DFT results

Formula & Space group & System & Functional & Remark & Result \\
\hline
orthorhombic KLaTc$_{2}$O$_{6}$ & Pmn2$_{1}$ & - & hybrid DFT (HSE06) & - & net magnetization 0.00 μB/atom \\
antiperovskite Ni$_{3}$InN & - & - & DFT (r2SCAN) & - & V/N 11.3 Å³ per atom \\
triclinic Rb$_{3}$K$_{11}$(Se$_{3}$)(PO$_{4}$)$_{4}$ (001) surface & P1 & - & DFT (r2SCAN) & may be polar & surface energy σ 0.38 J/m2 \\
triclinic Ag$_{2}$Fe$_{2}$ZrO$_{5}$ & P1 & - & r2SCAN+U & - & V/N 13.7 Å³ per atom \\
rhombohedral TiCu$_{4}$As$_{2}$P$_{2}$ & R$\bar{3}$m & - & r2SCAN+rVV10 & - & mass density 6.26 g cm⁻³; ΔE vs. competing phases 118 meV per atom; cohesive energy 4.07 eV atom⁻¹; density of states at the Fermi energy 0.53 per eV per atom \\
triclinic Sr$_{2}$TiSiO$_{6}$ & P$\bar{1}$ & - & DFT (r2SCAN) & - & mass density 4.01 g cm⁻³; ΔE vs. competing phases 84 meV per atom; cohesive energy 6.28 eV atom⁻¹ \\
orthorhombic AlB$_{2}$P$_{3}$ & Imm2 & - & DFT (r2SCAN) & - & shear modulus of elasticity 102 GPa; elastic modulus 243 GPa \\
BaTa3GaN & Cmcm & - & DFT (r2SCAN) & - & mass density 9.93 g cm⁻³; ΔE vs. competing phases 99 meV per atom; cohesive energy 6.17 eV atom⁻¹; density of states at the Fermi energy 0.53 per eV per atom \\
rhombohedral Ti$_{4}$Fe$_{2}$Ru$_{7}$Al & R$\bar{3}$m & - & DFT (r2SCAN) & - & heat of formation -0.59 eV atom⁻¹ \\
TiCoZnSb2 & R3m & - & r2SCAN+rVV10 & - & mass density 7.21 g cm⁻³; ΔE vs. competing phases 186 meV per atom; cohesive energy 3.67 eV atom⁻¹; density of states at the Fermi energy 0.47 per eV per atom \\
tetragonal Nb$_{4}$Ge$_{3}$ & I4/mcm & - & DFT (r2SCAN) & - & theoretical energy band gap 0.00 eV \\
rhombohedral ScGeS$_{3}$ & R$\bar{3}$ & - & hybrid DFT (HSE06) & - & theoretical energy band gap 1.99 eV \\
NbO(PO4) & P4/n & wavelength: 589 & HSE06 with independent particles, at 589 nm & - & n at 589 nm (HSE06, for ħω < direct E$_{g}$) 1.93; HSE06 birefringence at 589 nm (if below the direct band gap) 0.107 \\
Ti₁₅MnC₁₅H & R3̄m & - & DFT (r2SCAN) & - & heat of formation -0.89 eV atom⁻¹ \\
monoclinic FeCo$_{4}$Ga & C2/m & - & DFT (r2SCAN) & - & heat of formation -0.11 eV atom⁻¹ \\
monoclinic RuV$_{2}$O$_{7}$ & C2/c & - & r2SCAN+rVV10 & - & heat of formation -2.10 eV atom⁻¹ \\
monoclinic Ba$_{2}$In$_{2}$SnN$_{4}$ & C2/m & - & DFT (r2SCAN) & - & V/N 21.8 Å³ per atom \\
monoclinic K$_{4}$LiFe$_{3}$Cl$_{14}$ & C2/m & - & r2SCAN+U+rVV10 & - & bulk elastic modulus 27 GPa \\
ZrNb2Fe5 & R3m & - & DFT (r2SCAN) & - & net magnetization 1.25 μB/atom \\
Al2RhSe5 & P21/m & - & r2SCAN+rVV10 & - & heat of formation -0.79 eV atom⁻¹ \\
Heusler Co$_{2}$VSi (111) surface & - & - & DFT (r2SCAN) & - & surface energy σ 2.73 J/m2 \\
V8Cr4Ni3Si & Cmmm & - & DFT (r2SCAN) & - & V/N 12.4 Å³ per atom \\
BaSrIn2Se5 & Cmc21 & - & DFT (r2SCAN) & - & heat of formation -1.46 eV atom⁻¹ \\
orthorhombic NbW$_{3}$O$_{8}$ & Pmmm & - & DFT-PBEsol & - & V/N 11.1 Å³ per atom \\
tetragonal Ba$_{3}$HfO$_{5}$ & P4/ncc & - & DFT (r2SCAN) & - & heat of formation -3.15 eV atom⁻¹ \\
orthorhombic SrV$_{2}$O$_{5}$ & P2$_{1}$2$_{1}$2$_{1}$ & - & r2SCAN+U & - & mass density 4.33 g cm⁻³; ΔE vs. competing phases 32 meV per atom \\
triclinic Ga$_{5}$C & P$\bar{1}$ & - & DFT (r2SCAN) & - & mass density 5.38 g cm⁻³; ΔE vs. competing phases 57 meV per atom; cohesive energy 3.58 eV atom⁻¹; density of states at the Fermi energy 0.14 per eV per atom \\
FeGa2Sn & P4/nmm & - & DFT (r2SCAN) & - & mass density 7.32 g cm⁻³; ΔE vs. competing phases 81 meV per atom; cohesive energy 3.40 eV atom⁻¹; density of states at the Fermi energy 0.35 per eV per atom \\
orthorhombic TaIrSi & Pnma & start: HSE06 & G₀W₀@HSE06 with spin-orbit coupling & - & classification margin from one-shot GW 0.41 eV; E$_{inv}$ (G0W0, negative for inverted bands) -0.41 eV; lasting inversion energy from one-shot GW 0.00 eV \\
triclinic Rh$_{2}$ZrS$_{5}$ & P$\bar{1}$ & - & r2SCAN+rVV10 & - & heat of formation -0.93 eV atom⁻¹ \\
monoclinic PdHf$_{2}$O$_{5}$ & P2$_{1}$/c & - & DFT (r2SCAN) & - & mass density 9.46 g cm⁻³; ΔE vs. competing phases 156 meV per atom; cohesive energy 6.72 eV atom⁻¹ \\
monoclinic Zr$_{6}$Mn$_{7}$ & C2/m & - & DFT (r2SCAN) & the magnetic order is undecided & net magnetization 0.53 μB/atom \\